Computed values

| Formula | Space group | Case | Functional | Remark | Result |
|---|---|---|---|---|---|
| Al$_{6}$Ni$_{3}$Co$_{2}$Ru | P2/m | substitutional In impurity at the Al site (site 2 of 3), doped with 16.7% indium | HSE06 | - | density of states within about 0.4 eV of the Fermi level 0.254 states/eV per atom; spin polarisation near the Fermi level -0.65 %; net spin moment of the cell 2.551 μB; largest spin moment on one atom 1.503 μB |
| Ba5NbN4F2 | Amm2 | C substituting for N (4-fold site), 1 in 16 | HSE06 | - | density of states within about 0.4 eV of the Fermi level 0.144 states/eV per atom |
| Cr | Pm-3n | Mg substituting for Cr (14-fold site), 1 in 32 | PBEsol | - | density of states within about 0.4 eV of the Fermi level 0.840 states/eV per atom |
| LaYPd4Al2 | P-6m2 | Zn substituting for Al, 1 in 8 | PBEsol | - | density of states within about 0.4 eV of the Fermi level 0.535 states/eV per atom |
| Cu2InO4 | I41/a | neutral He interstitial, 28-atom cell | MS-PBEl | - | density of states within about 0.4 eV of the Fermi level 0.197 states/eV per atom; spin polarisation near the Fermi level 48.59 %; largest spin moment on one atom 0.544 μB |
| La$_{2}$BaSe$_{3}$ | P$\bar{3}$m1 | neutral antisite Ba on the La sublattice, simulation box of 24 atoms | r2SCAN | - | density of states within about 0.4 eV of the Fermi level 0.408 states/eV per atom |
| NiCo$_{4}$Fe$_{3}$B$_{4}$ | Cmm2 | - | LDA | - | density of states within about 0.4 eV of the Fermi level 0.825 states/eV per atom; spin polarisation near the Fermi level -42.66 %; largest spin moment on one atom 2.193 μB |
| A-site-ordered perovskite Mn$_{4}$Cu$_{3}$CaO$_{12}$ | - | neutral antisite Ca on the Cu sublattice, simulation box of 40 atoms | PBEsol | - | density of states within about 0.4 eV of the Fermi level 0.177 states/eV per atom; spin polarisation near the Fermi level 1.61 %; net spin moment of the cell 19 μB; largest spin moment on one atom 2.274 μB |
| NiAs-type AlAs | P6$_{3}$/mmc | substitutional Cu impurity at the Al site, doped with 8.33% copper | LDA | - | density of states within about 0.4 eV of the Fermi level 0.341 states/eV per atom |
| Ga$_{9}$Zn$_{3}$Sr | P$\bar{1}$ | neutral native Sr interstitial, simulation box of 26 atoms | r2SCAN | doubtful: a label or description may not fit the structure that was computed | density of states within about 0.4 eV of the Fermi level 0.305 states/eV per atom |
| InSc$_{6}$S$_{4}$ | P2$_{1}$/m | neutral missing Sc atom (3-fold site), simulation box of 44 atoms | HISS | - | density of states within about 0.4 eV of the Fermi level 0.405 states/eV per atom |
| FeZr$_{3}$Si$_{3}$ | C2/m | substitutional Ge impurity at the Si site (next to 3 Fe), 1-in-18 replacement | PBEsol | - | density of states within about 0.4 eV of the Fermi level 0.545 states/eV per atom |
| Zr3Nb2Sn3 | P63/mcm | - | HSE06 | - | density of states within about 0.4 eV of the Fermi level 0.510 states/eV per atom |
| Y4RuIr | C2/c | neutral Y vacancy (12-fold site), 24-atom cell | PBEsol | - | density of states within about 0.4 eV of the Fermi level 0.748 states/eV per atom |
| BiSnCu$_{2}$Au$_{2}$ | I4mm | - | r2SCAN | - | density of states within about 0.4 eV of the Fermi level 0.334 states/eV per atom |
| Hf5MnSb2 | C2/c | - | r2SCAN | - | density of states within about 0.4 eV of the Fermi level 0.737 states/eV per atom; spin polarisation near the Fermi level 20.69 %; largest spin moment on one atom 2.624 μB |
| Cu$_{2}$CoSc$_{3}$ | Cmmm | neutral missing Sc atom (14-fold site), simulation box of 24 atoms | r2SCAN | - | density of states within about 0.4 eV of the Fermi level 0.741 states/eV per atom; spin polarisation near the Fermi level -6.32 %; net spin moment of the cell 0.793 μB; largest spin moment on one atom 1.395 μB |
| HgSbAs | P3m1 | Si substituting for Sb, 1 in 9 | PBEsol | doubtful | density of states within about 0.4 eV of the Fermi level 0.310 states/eV per atom |
| MnMg$_{13}$ | C2/m | - | LDA | not the ground state | density of states within about 0.4 eV of the Fermi level 0.501 states/eV per atom; spin polarisation near the Fermi level -24.05 %; largest spin moment on one atom 3.298 μB |
| Au3Ag | I4/mmm | - | mBEEF | - | density of states within about 0.4 eV of the Fermi level 0.265 states/eV per atom |
| Fe4CoAl2 | R-3m | Pb substituting for Al, 1 in 8 | HSE06 | - | density of states within about 0.4 eV of the Fermi level 0.364 states/eV per atom; spin polarisation near the Fermi level -40.47 %; net spin moment of the cell 48.38 μB; largest spin moment on one atom 2.985 μB |
| CuYSi | P4/nmm | - | vdW-DF-cx | - | density of states within about 0.4 eV of the Fermi level 0.396 states/eV per atom |
| GaNiPd | P4/nmm | substitutional Ag impurity at the Pd site, 1-in-8 replacement | PBEsol | - | density of states within about 0.4 eV of the Fermi level 0.628 states/eV per atom |
| CoIrScB$_{2}$ | I$\bar{4}$m2 | - | r2SCAN+rVV10 | - | density of states within about 0.4 eV of the Fermi level 0.442 states/eV per atom |
| Ge$_{14}$SbSe$_{20}$ | R$\bar{3}$ | - | HSE06 | - | density of states within about 0.4 eV of the Fermi level 0.374 states/eV per atom |
| Sc4CdGa11 | Amm2 | close pair | HSE06 | - | density of states within about 0.4 eV of the Fermi level 0.284 states/eV per atom |
| LaTe$_{2}$S | - | neutral missing La atom in a sheet, simulation box of 32 atoms | HISS | - | density of states within about 0.4 eV of the Fermi level 0.230 states/eV per atom |
| NbTaSi | Fmmm | substitutional Mo impurity at the Ta site, 1-in-12 replacement | r2SCAN | - | density of states within about 0.4 eV of the Fermi level 0.618 states/eV per atom |
| UHf$_{3}$N$_{4}$ | Pm$\bar{3}$m | - | HSE06 | - | density of states within about 0.4 eV of the Fermi level 0.422 states/eV per atom; highest zone-centre vibration of the computed cell 513.9 cm⁻¹; energy of mixing from UN and HfN in the Fm-3m structure 25.23 meV/atom |
| cubic CrN | - | substitutional Al impurity at the Cr site, 1-in-16 replacement | PBEsol | not the ground state | density of states within about 0.4 eV of the Fermi level 0.929 states/eV per atom; spin polarisation near the Fermi level 50.00 %; net spin moment of the cell 28.6 μB; largest spin moment on one atom 1.783 μB |
| Ca2RuSi2 | C2/m | Ga substituting for Si (3-fold site), 1 in 12 | PBEsol | - | density of states within about 0.4 eV of the Fermi level 0.544 states/eV per atom |
| MoN | P6$_{3}$/mmc | substitutional Zn impurity at the Mo site (site 1 of 2), doped with 25% zinc | r2SCAN | - | density of states within about 0.4 eV of the Fermi level 0.252 states/eV per atom |